With r2SCAN+rVV10, we obtain for Ba3As2S8 (#164) an electron density of states mass of 0.42 m_e, an effective density of conduction states at 300 K of 6.8e+18 per cm³, a distance to the next conduction band of 0.55 eV, a hole mass of 0.79 m_e, a hole density of states mass of 1.6 m_e and an effective density of valence states at 300 K of 5.2e+19 per cm³. With r2SCAN meta-GGA, we obtain for Na2Cr2USe6 (C2/m) an electron density of states mass of 1.3 m_e, an effective density of conduction states at 300 K of 3.9e+19 per cm³, a distance to the next conduction band of its spin of 0.49 eV, a distance to the conduction bottom of the other spin of 1.14 eV, a hole mass of 3.2 m_e and a hole density of states mass of 2.6 m_e. Calculations on IrAsS (Pmn21) with r2SCAN meta-GGA yield an electron density of states mass of 1.2 m_e, an effective density of conduction states at 300 K of 3.4e+19 per cm³, a distance to the next conduction band of 0.00 eV, a hole mass of 0.53 m_e, a hole density of states mass of 0.80 m_e and an effective density of valence states at 300 K of 1.8e+19 per cm³. Calculations on CsCrP2Se3S4 (#5) with r2SCAN+rVV10 yield an electron density of states mass of 7.3 m_e, an effective density of conduction states at 300 K of 4.9e+20 per cm³, a distance to the next conduction band of its spin of 0.00 eV, a hole mass of 2.0 m_e, a hole density of states mass of 3.8 m_e and an effective density of valence states at 300 K of 1.8e+20 per cm³. Calculations on Ca2CuRh3O8 (#8) with r2SCAN meta-GGA yield an electron density of states mass of 6.6 m_e, an effective density of conduction states at 300 K of 4.2e+20 per cm³, a distance to the next conduction band of its spin of 0.20 eV, a hole mass of 4.4 m_e, a hole density of states mass of 4.7 m_e and an effective density of valence states at 300 K of 2.6e+20 per cm³. With r2SCAN+rVV10, we obtain for Cs5H3Br2 (C2/m) an electron density of states mass of 2.7 m_e, an effective density of conduction states at 300 K of 1.1e+20 per cm³, a distance to the next conduction band of 0.09 eV, a hole mass of 6.1 m_e, a hole density of states mass of 6.8 m_e and an effective density of valence states at 300 K of 4.4e+20 per cm³. With r2SCAN meta-GGA, we obtain for TlUOsO6 (Imma) an electron density of states mass of 8.3 m_e, an effective density of conduction states at 300 K of 6e+20 per cm³, a distance to the next conduction band of its spin of 0.00 eV, a hole mass of 1.1 m_e, a hole density of states mass of 2.8 m_e and an effective density of valence states at 300 K of 1.2e+20 per cm³. With r2SCAN+U, we obtain for MgFeSn2O6 (#1) an electron density of states mass of 0.30 m_e, an effective density of conduction states at 300 K of 4.2e+18 per cm³, a distance to the next conduction band of its spin of 1.81 eV, a hole density of states mass of 29 m_e, an effective density of valence states at 300 K of 4e+21 per cm³ and a distance to the next valence band of its spin of 1.22 eV. Calculations on Cs2RbK2CuSb2 (#166) with r2SCAN+rVV10 yield an electron density of states mass of 0.24 m_e, an effective density of conduction states at 300 K of 3e+18 per cm³, a distance to the next conduction band of 0.48 eV, a hole mass of 2.8 m_e, a hole density of states mass of 6.3 m_e and an effective density of valence states at 300 K of 4e+20 per cm³. With r2SCAN+rVV10, we obtain for Te (#148) an electron density of states mass of 0.58 m_e, an effective density of conduction states at 300 K of 1.1e+19 per cm³, a distance to the next conduction band of 0.21 eV, a hole mass of 0.25 m_e, a hole density of states mass of 1.9 m_e and an effective density of valence states at 300 K of 6.6e+19 per cm³. Measurements on Te (P3121) find a hole mass of 0.19 m_e. With r2SCAN+U, we obtain for Fe2Ti3Nb(PO4)6 (#1) an electron density of states mass of 18 m_e, an effective density of conduction states at 300 K of 2e+21 per cm³, a distance to the next conduction band of its spin of 0.27 eV, a hole density of states mass of 11 m_e, an effective density of valence states at 300 K of 9.7e+20 per cm³ and a distance to the next valence band of its spin of 0.15 eV. Calculations on Te3Br (#2) with r2SCAN+rVV10 yield an electron density of states mass of 1.5 m_e, an effective density of conduction states at 300 K of 4.4e+19 per cm³, a distance to the next conduction band of 0.35 eV, a hole mass of 0.37 m_e, a hole density of states mass of 0.79 m_e and an effective density of valence states at 300 K of 1.7e+19 per cm³. Calculations on Au(AsF6)2 (P-1) with r2SCAN+rVV10 yield an electron density of states mass of 25 m_e, an effective density of conduction states at 300 K of 3.2e+21 per cm³, a distance to the next conduction band of its spin of 1.98 eV, a hole density of states mass of 23 m_e, an effective density of valence states at 300 K of 2.8e+21 per cm³ and a distance to the next valence band of its spin of 0.33 eV. Calculations on Li6RuH8 (#225) with r2SCAN meta-GGA yield an electron density of states mass of 1.0 m_e, an effective density of conduction states at 300 K of 2.6e+19 per cm³, a distance to the next conduction band of 3.13 eV, a hole mass of 2.5 m_e, a hole density of states mass of 5.4 m_e and an effective density of valence states at 300 K of 3.1e+20 per cm³. Calculations on Li5NiMn2O8 (#12) with r2SCAN+U yield an electron density of states mass of 2.7 m_e, an effective density of conduction states at 300 K of 1.1e+20 per cm³, a distance to the next conduction band of its spin of 0.56 eV, a distance to the conduction bottom of the other spin of 1.01 eV, a hole mass of 1.6 m_e and a hole density of states mass of 1.1 m_e. With r2SCAN+rVV10, we obtain for Ce3ScO4Br4 (#38) an electron density of states mass of 4.9 m_e, an effective density of conduction states at 300 K of 2.7e+20 per cm³, a distance to the next conduction band of its spin of 0.00 eV, a hole density of states mass of 27 m_e, an effective density of valence states at 300 K of 3.5e+21 per cm³ and a distance to the next valence band of its spin of 0.00 eV.